Q: What does hybrid DFT (HSE06) give for Pr2MgGeO6 (R-3)?
A: The formation energy is -2.88 eV/atom.